DFT results

| compound | method | remark | reaction enthalpy ΔH_r at T = 298 K [kJ mol⁻¹] |
|---|---|---|---|
| gas-phase reaction Zr(tBu)Cl3 → ZrHCl3 + Me2C=CH2 | r2SCAN-D4//PBE0-D3(BJ) | not checked against measurements | 125.9 |